First-principles data

HSE06 run on Pt2AsN3 [P21] finished: calculated band gap = 0.65 eV
PBEsol run on Au2SnBi [R-3m] finished: cell volume per atom = 23.6 Å³/atom
optB88-vdW run on SnHf2SSe5 [Cm, No. 8] finished: calculated band gap = 0.38 eV
r2SCAN+D3(BJ) run on InSb3S2Te4 [Pm, No. 6], (001) plane strained biaxially by +1% finished: strain energy = 1.239 meV/atom, average in-plane stress (tensile positive) = 0.676 GPa